HSE06 run on HfTa2Nb3N6 (space group P-6m2), O substituting for N (next to 6 Nb), 1 in 24 finished: density of states within about 0.4 eV of the Fermi level = 0.140 states/eV per atom
HSE03 run on Sc3BC3 (space group P4/mmm) finished: density of states within about 0.4 eV of the Fermi level = 0.189 states/eV per atom
MS-PBEl run on Sr5Si2As (space group I4/mcm) finished: density of states within about 0.4 eV of the Fermi level = 0.299 states/eV per atom
HSEsol run on intermetallic Mn3Ir2Pt10Ga (space group P4mm), middle pair finished: density of states within about 0.4 eV of the Fermi level = 0.498 states/eV per atom, spin polarisation near the Fermi level = 12.24 %, net spin moment of the cell = 13.81 μB, largest spin moment on one atom = 4.335 μB